DFT results

crystal & symmetry & system & theory & remark & E$_{surf}$ [J/m²] \\
\hline
ordered Ga$_{0.5}$In$_{0.5}$N (11$\bar{2}$0) surface & #166 & film thickness 6.3 Å & DFT (PBE) & - & 1.13 \\
ordered ZrSi$_{0.5}$Ge$_{0.5}$ (100) surface & #31 & film thickness 11.5 Å & DFT (PBE) & doubtful: it includes the strain energy of another functional's geometry & 1.65 \\
CdHg$_{4}$Se$_{6}$Zn (010) surface & #8 & film thickness 6.4 Å & MACE-MPA-0 (machine-learned potential) & - & 0.15 \\
ZrTiSi2 & P21/m & (100) surface, 5.1 Å film & r2SCAN meta-GGA & doubtful: it includes the strain energy of another functional's geometry & 1.86 \\
AgAs$_{2}$CuTe$_{2}$ (100) surface & #31 & film thickness 8.7 Å & DFT (PBE) & - & 0.24 \\
OsSbSe (010) surface & #14 & film thickness 12.6 Å & DFT (PBEsol) & - & 1.31 \\
CoCu$_{4}$ (100) surface & #12 & film thickness 10.9 Å & SevenNet-0 (machine-learned potential) & - & 1.50 \\
AgCuIn$_{4}$ (110) surface & #67 & film thickness 9.4 Å & PET-OMat-S (machine-learned potential) & - & 0.44 \\
CdGeN$_{2}$ (11$\bar{2}$0) surface & #156 & film thickness 6.6 Å & PW91 & doubtful: it includes the strain energy of another functional's geometry & 0.62 \\
ordered SrZr$_{0.5}$Ti$_{0.5}$O$_{3}$ (100) surface & #87 & film thickness 8.4 Å & PBE+U & doubtful: it includes the strain energy of another functional's geometry & 1.00 \\
YNi2B2C & I4/mmm & (100) surface, 7.0 Å film & DFT (PBE) & doubtful: it includes the strain energy of another functional's geometry & 2.35 \\
AuPd (11$\bar{2}$0) surface & #166 & film thickness 9.8 Å & rSCAN & doubtful: it includes the strain energy of another functional's geometry & 1.40 \\